ordered In0.5Ga0.25Al0.25As (R3m), neutral Ga-on-As antisite defect (next to 1 Al and 3 In), 32-atom supercell, referenced to the pure elements; MACE-MPA-0 (machine-learned potential); E_form: 1.40 eV
HfZrTiSe6 (P3m1), neutral Se monovacancy (site 6 of 6), 36-atom supercell, referenced to the pure elements; PBE+D3(BJ); E_form: 2.76 eV
PtGe2 (Pnnm), neutral Pt monovacancy, 24-atom cell, Ge-rich growth conditions; PBEsol; E_form: 1.34 eV
WMoS4 (P-3m1), neutral W vacancy, 48-atom cell, from the pure elements; rev-vdW-DF2 (remark: doubtful: it includes the strain energy of another functional's geometry); E_form: 6.26 eV